Simulation summary

KPdSn3 (space group I4mm), (001) surface
functional: RPBE
adsorption energy of O by RPBE: 0.58 eV
adsorption energy of CO by RPBE: -0.62 eV
adsorption energy of O less that of CO by RPBE: 1.21 eV